We ran ωB97M-V//ωB97X-D3(BJ) on the gas-phase dissociation InMe2Br⁺ → InMeBr⁺ + CH3 (remark: not checked against measurements) and found that its reaction energy for dissociation at 0 K is 0.63 eV.
We ran ωB97M-V//ωB97X-D3(BJ) on the gas-phase dissociation PH2(OtBu)⁺ → PH(OtBu)⁺ + H (remark: not checked against measurements) and found that its reaction energy for dissociation at 0 K is 2.12 eV.
When the gas-phase dissociation c-C4H3F5⁺ → C4H3F4⁺ (SMILES F[C]1CC(F)C1(F)F) + F (parent molecule: 1,1,2,2,3-pentafluorocyclobutane) is calculated with ωB97M-V//ωB97X-D3(BJ) (remark: not checked against measurements), the reaction energy for dissociation at 0 K is 3.14 eV.
When cleavage of free InFBr2⁺ into InFBr and Br with the charge retained on the Br fragment is calculated with ωB97M-V//ωB97X-D3(BJ) (remark: not checked against measurements), the reaction energy for dissociation at 0 K is 4.18 eV.
When the gas-phase dissociation SnH3Et⁺ (in loosely held pieces) → SnH3 + C2H5⁺ is calculated with ωB97M-V//ωB97X-D3(BJ) (remark: not checked against measurements), the reaction energy for dissociation at 0 K is 2.18 eV.
When the gas-phase dissociation RuMe(CO)⁻ → Ru(CO) + CH3⁻ is calculated with ωB97M-V//ωB97X-D3(BJ) (remark: not checked against measurements; a ground state's spin is unsure), the reaction energy for dissociation at 0 K is 3.36 eV.
When the gas-phase dissociation SbH2(NEtMe)⁻ → SbH(NEtMe) + H⁻ is calculated with ωB97M-V//ωB97X-D3(BJ) (remark: not checked against measurements; the ion is at best metastable), the reaction energy for dissociation at 0 K is 1.62 eV.
We ran ωB97M-V//ωB97X-D3(BJ) on the gas-phase dissociation LuH3⁺ (rearranged) → LuH2⁺ + H (remark: not checked against measurements) and found that its reaction energy for dissociation at 0 K is 1.80 eV.
When the CH2ClCH2⁺ (rearranged) + Cl dissociation channel of gas-phase CH2ClCH2Cl⁺ (parent molecule: 1,2-dichloroethane) is calculated with ωB97M-V//ωB97X-D3(BJ) (remark: not checked against measurements), the reaction energy for dissociation at 0 K is 0.59 eV.
We ran ωB97M-V//ωB97X-D3(BJ) on the gas-phase dissociation MoMe5⁻ → MoMe4 + CH3⁻ (remark: not checked against measurements) and found that its reaction energy for dissociation at 0 K is 2.46 eV.
When the gas-phase dissociation ZnMe(nPr)⁺ → Zn(nPr) + CH3⁺ is calculated with ωB97M-V//ωB97X-D3(BJ) (remark: not checked against measurements), the reaction energy for dissociation at 0 K is 4.45 eV.
When the gas-phase dissociation CoCp(N2)⁻ → Co(N2) + Cp⁻ is calculated with ωB97M-V//ωB97X-D3(BJ) (remark: not checked against measurements; spin-contaminated; a ground state's spin is unsure), the reaction energy for dissociation at 0 K is 2.26 eV.
We ran ωB97M-V//ωB97X-D3(BJ) on the gas-phase dissociation FeCp(NH2)⁺ → FeCp⁺ + NH2 (remark: not checked against measurements; a structure keeps a stray imaginary mode) and found that its reaction energy for dissociation at 0 K is 2.76 eV.
When the gas-phase dissociation ZnH(hmds)⁻ → Zn(hmds)⁻ + H (hmds: bis(trimethylsilyl)amido) is calculated with ωB97M-V//ωB97X-D3(BJ) (remark: not checked against measurements; the ion is at best metastable), the reaction energy for dissociation at 0 K is 1.67 eV.
We ran ωB97M-V//ωB97X-D3(BJ) on the gas-phase dissociation TeMe⁺ → Te + CH3⁺ (remark: not checked against measurements) and found that its reaction energy for dissociation at 0 K is 3.63 eV.
When the gas-phase dissociation RhCp(CO)(N2)⁻ (in loosely held pieces) → RhCp(N2)⁻ + CO is calculated with ωB97M-V//ωB97X-D3(BJ) (remark: not checked against measurements), the reaction energy for dissociation at 0 K is 1.54 eV.